Calculated properties

compound, system, functional, remark, energy relative to the polar Pca21 film [meV per formula unit]
antipolar orthorhombic (Pbca) ZrO2 with La on 6.25% of the cation sites and compensating vacancies on 1.56% of the O sites, "clamped to the polar phase's (111) plane at +2% biaxial strain, in its own lowest orientation, one quasi-random Zr30La2O63 cell", DFT (LDA), not checked against measurements, -6.5
polar Pca2₁ phase of Hf₀.₅Zr₀.₅O₂ with 6.25 cat.% Sr and compensating vacancies on 3.12% of O sites, "in-plane lattice fixed to the polar phase's (111) plane at +2% biaxial strain, most stable orientation of this phase, one Hf₁₅Zr₁₅Sr₂O₆₂ special quasirandom structure", DFT-PBEsol, not checked against measurements; the best-oriented polar phase is strongly distorted, 0.0
tetragonal P42/nmc ZrO₂ with N occupying 3.12% of anion sites and compensating V_O on 1.56% of O sites, "lattice-matched to the (001) plane of the polar phase at +2% biaxial strain, in its own lowest-energy orientation, Zr₃₂O₆₁N₂ supercell", r2SCAN+rVV10, "this method missed its lab check; the tetragonal cell is distorted, and is tetragonal only on average", -11.5
tetragonal P42/nmc ZrO₂ with Lu substituting 6.25% of the cation sites and charge-compensating vacancies on 1.56% of the O sites, "in-plane lattice fixed to the polar phase's (001) plane at -2% biaxial strain, most stable orientation of this phase, one Zr₃₀Lu₂O₆₃ special quasirandom structure", DFT-PBEsol, the same calculation in r2SCAN+rVV10 missed its lab check, -9.7
N-doped monoclinic Hf₀.₅Zr₀.₅O₂ (P21/c) with N on 3.12% of anion sites and charge-compensating vacancies on 1.56% of O sites, "in-plane lattice fixed to the polar phase's (001) plane at 0% biaxial strain, most stable orientation of this phase, one Hf₁₆Zr₁₆O₆₁N₂ special quasirandom structure", DFT-r2SCAN, not checked against measurements, -56.7
baddeleyite-type (P21/c) ZrO₂ with 3.12% of O sites left empty and no charge compensation of the vacancies, "lattice-matched to the (001) plane of the polar phase at +2% biaxial strain, in its own lowest-energy orientation, Zr₃₂O₆₂ supercell", r2SCAN+rVV10, not checked against measurements, -56.4
polar orthorhombic (Pca21) HfO2 with Sc on 12.5% of the cation sites and compensating vacancies on 3.12% of the O sites, "clamped to the polar phase's (111) plane at -2% biaxial strain, in its own lowest orientation, one quasi-random Hf28Sc4O62 cell", DFT-PBEsol, not checked against measurements, -1.0
tetragonal (P42/nmc) HfO2 with Y on 12.5% of the cation sites and compensating vacancies on 3.12% of the O sites, "clamped to the polar phase's (111) plane at +2% biaxial strain, in its own lowest orientation, one quasi-random Hf28Y4O62 cell", DFT (LDA), "the same calculation in r2SCAN+rVV10 missed its lab check; the tetragonal cell is distorted, and is tetragonal only on average", -19.0